DFT results

[transition-state theory on rev-vdW-DF2//r2SCAN+rVV10] Mo(110) (clean surface), reaction InCp → In* + C5H5* (InCp = (cyclopentadienyl)indium) at a full inhibitor layer of (dimethylamino)trimethylsilane (bound by SiMe3(NMe2) → SiC5H14N* + ½ H2; 2.0 per nm²), less one molecule per cell,, 1.54 nm² slab cell, gas phase at 10 Pa (remark: not checked against measurements; with estimated vibrations): log₁₀ of the net reaction rate per surface site (s⁻¹) at 150 °C, side reactions ignored = 4.3, log₁₀ of the net reaction rate per surface site (s⁻¹) at 250 °C, side reactions ignored = 4.2, log₁₀ of the net reaction rate per surface site (s⁻¹) at 350 °C, side reactions ignored = 3.9
[transition-state theory on ωB97M-V//r2SCAN+rVV10] amorphous HfO2 with 6.7 OH/nm², reaction O-[C4H12NSi]* + Hf(OiPr)4 → O-Hf(OiPr)3* + [C4H12NSi]OiPr (Hf(OiPr)4 = tetraisopropoxohafnium) at a full inhibitor layer of bis(dimethylamino)dimethylsilane (bound by SiMe2(NMe2)2 + H* → SiC4H12N* + C2H7N; 1.7 per nm²), less one molecule per cell,, 1.19 nm² slab cell, gas phase at 10 Pa (remark: not checked against measurements; crowded by its periodic images; one patch of a glass that a learned potential made; with estimated vibrations): log₁₀ of the net reaction rate per surface site (s⁻¹) at 150 °C, side reactions ignored = -5.0, log₁₀ of the net reaction rate per surface site (s⁻¹) at 250 °C, side reactions ignored = -3.3, log₁₀ of the net reaction rate per surface site (s⁻¹) at 350 °C, side reactions ignored = -3.8